monoclinic Cd5STeSe3 [Cm]; PET-MAD-S 1.6 (machine-learned potential) (remark: doubtful: the cell and its end members may not have kept one structure); energy of mixing from Cd5STe4 and Cd5SSe4 in the C2/m structure 8.314 meV/atom